Computed values

According to HSE06 ΔSCF on r2SCAN geometries, an O atom (of a hydroxyl; neighbours Ga at 1.93 Å (which has 4 O), Zn at 2.00 Å (4 O), Ga at 2.29 Å (5 O); H at 0.968 Å; 0.97 Å from the defect) at interstitial H (charge +1; as a hydroxyl; nearest metals Ga at 2.5 Å, Zn at 2.5 Å, Ga at 2.7 Å, Ga at 3.4 Å and In at 3.4 Å) in a-InGaZnO$_{4}$ cooled at a rate of 270 × 10¹² K/s (remark: a learned potential made the glass; without the cell's charged background, about 0.2 eV higher per unit of positive charge) has a core-level O 1s binding-energy shift (relative to its element's mean in the defect-free film) of 2.49 eV.